Computed values

C segregated to the Σ3 (111)[11̄0] symmetric tilt GB in body-centred cubic Mo, interstitial solute, 5.82×10¹⁴ atoms/cm² by LAK + Landauer transport (remark: the same calculation in r2SCAN missed its lab check on pure metals' clean boundaries; may not be converged) -> specific resistance added to the clean boundary's 0.394 fΩ m², specific resistance 1.20 fΩ m², mean electron reflection probability 58.2 %, Landauer conductance per area 0.4851 ×10¹⁵ S/m²